Computed values

r2SCAN, from the optical spectrum predicts that In2Sb2Te5 (space group P-3m1) has an intraband plasma energy ħω_p of 3.40 eV.

r²SCAN gives YWN3 (space group C2/c) a cell volume per atom of 15.2 A^3/atom.

HSE06 predicts that BaTi4O9 (barium tetratitanate) (space group P4/n) has a formation energy from the elements of -3.13 eV atom⁻¹.

r²SCAN predicts that the Nb2V3Si4(111) surface (space group P21/c) has a surface energy σ of 2.28 J/m².

r2SCAN+rVV10 gives TaMo5 (space group C2/m) a cell volume per atom of 15.9 A^3/atom.

a learned potential, harmonic, on a structure that the potential relaxed and DFT didn't gives Sc3Se3S (space group Cm) a MLIP-predicted lowest ω_opt(Γ) (< 0 if imaginary) of 101 cm⁻¹, a maximum phonon frequency at Γ from a machine-learned interatomic potential (no NAC) of 319 cm⁻¹, a lowest vibrational wavenumber among modes that double the unit cell (machine-learned force field, negative when imaginary) of 56 cm⁻¹, a frequency of the most unstable phonon mode with a machine-learned interatomic potential (negative, or 0 if all modes are stable) of 0 cm⁻¹, a maximum phonon frequency (machine-learning potential) of 323 cm⁻¹ and an average vibrational frequency calculated with a machine-learned force field of 189 cm⁻¹.

r²SCAN gives TbCuOSe (space group P4/nmm) an incompressibility of 92 GPa.

r2SCAN+rVV10 gives the (100) surface of MgCd2Te3 (space group Imm2) a surface energy σ of 0.37 J/m².

r2SCAN+rVV10 gives SrHg2In2 (space group I4/mmm) a cell volume per atom of 26.6 A^3/atom.

r2SCAN+rVV10 gives AgSnSe2 (silver tin diselenide) (space group I41/amd) an incompressibility of 71 GPa.

r2SCAN+rVV10 predicts that CrSI (space group Pmmn) has a phonon mean free path at 50% cumulative lattice thermal conductivity at room temperature (BTE, r2SCAN) of 43.8 nm and a four-phonon (4ph) share of scattering among the phonons responsible for heat transport at room temperature from the Peierls–Boltzmann equation in r2SCAN of 11.8 %.

r²SCAN gives PrU2O6 (space group P-3m1) a formation energy from the elements of -3.69 eV atom⁻¹.

r2SCAN+rVV10 predicts that the TaRu2(103) surface (space group Pnma) has a work function Φ of 4.36 eV.

Boltzmann equation in the hybrid HSE06 gives CuPS (space group Pnma) (temperature: 300) an average κL at room temperature (HSE06, BTE) of 8.40 W/(m·K), a HSE06 mean relative line width of the phonon modes at room temperature from the Peierls-Boltzmann equation of 2.34 % and a wave-like tunneling fraction of κL at room temperature from the Boltzmann transport equation with HSE06 of 1.96 %.

r2SCAN+rVV10 predicts that BiO2 (bismuth tetroxide) (space group C2/c) has a magnetic moment of 0.00 Bohr magnetons per atom.

r2SCAN+rVV10 predicts that the (001) surface of Pt4Si (space group P4/nmm) has a surface energy σ of 2.18 J/m².